First-principles data

[GFN1-xTB (tight binding)] SnSi2Ge3 [I-4m2]: bulk modulus B0 = 73 GPa
[DFT (LDA)] Na2Hg [I4/mcm]: average volume per atom = 25.3 Å³ per atom